Calculated properties

Crystal	Symmetry	Case	Functional	Remark	Result	expt.
rhombohedral GaAlO3	R32, no. 155	+1% isotropic strain within the (0001) plane	DFT (PBEsol)	-	strain normal to the (0001) plane -0.629 %	-
cubic ordered Hf0.75Zr0.25O2	P-43m, no. 215	-	hybrid DFT (HSE06)	-	computed smallest direct gap 5.998 eV	-
ZrWSiN	R3m	-	DFT (r2SCAN)	-	volume 14.3 Å³ per atom	-
InGaAl2N4	Cm	+1% biaxial strain in the (001) plane	SevenNet-0 (machine-learned potential)	-	energy relative to the unstrained cell 2.252 meV/atom; mean in-plane stress, positive in tension 2.924 GPa	-
trigonal MoSnTe4	P3m1, no. 156	-	LDA+SOC	doubtful: it includes the strain energy of another functional's geometry	energy of formation 0.07 eV per atom	-
monoclinic LiAgMgTe2	C2/m, no. 12	-	DFT (PBE)	-	density of states within about 0.2 eV of the Fermi level 0.290 states/eV per atom	-
tetragonal BaYAs	I4/mmm, no. 139	+2% isotropic strain within the (110) plane	DFT (PBE)	-	lattice constant a 4.487 Å; lattice constant c 17.93 Å; density 5.543 g/cm³; mean distance to the nearest neighbour 2.970 Å; shortest distance from As to its first shell of neighbours 2.890 Å; longest distance from As to its first shell of neighbours 3.541 Å	-
rhombohedral In2RuFeO6	R3, no. 146	-	DFT (PBEsol)	-	volume 11.3 Å³ per atom	-
rhombohedral indium oxide (In2O3)	R3m, no. 160	-	DFT (PBEsol)	doubtful	mean electronic relative permittivity 5.416; long-wavelength refractive index (mean over directions) 2.327	In2O3 (Ia-3): electronic permittivity = 4.5; In2O3 (cubic, Tl2O3 type, Ia-3): refractive index = 2.08 (at 589.3 nm)
trigonal In3GaSe3S	P3m1, no. 156	at 8 GPa	DFT (LDA)	-	hole mass (harmonic mean over directions) 0.316 m_e	-
orthorhombic LaPt2GeSn	Pmm2, no. 25	uniaxially strained by +3% along [001], zero transverse strain	DFT (PBEsol)	-	density of states within about 0.2 eV of the Fermi level 0.602 states/eV per atom	-
Sr2ZrNbO6	I4/m	-	DFT (PBE)	-	lattice constant a 5.764 Å; lattice constant c 8.286 Å; density 5.494 g/cm³; mean distance to the nearest neighbour 2.167 Å; shortest distance from O to its first shell of neighbours 2.034 Å; longest distance from O to its first shell of neighbours 2.109 Å	-
tetragonal BaPbRu2O6	P4_2/mcm, no. 132	-	DFT (PBEsol)	-	net moment 0.30 μB per atom	-
GaAlN2	P3m1	-	DFT (PBEsol)	-	hole mass (harmonic mean over directions) 0.673 m_e	-
trigonal MgCd2ZnS4	P3m1, no. 156	-	HSE06@PBE	-	computed band gap 2.68 eV	-
rhombohedral tungsten disulfide	-	-	SevenNet-l3i5+D3(BJ) (machine-learned potential)	-	shear modulus (Hill average) 32.97 GPa; Young's modulus (Hill average) 84.50 GPa; elastic constant C11 206.0 GPa; elastic constant C12 92.21 GPa; elastic constant C13 17.43 GPa; elastic constant C33 57.79 GPa	WS2 (P63/mmc): Young's modulus = 302.4 GPa (monolayer)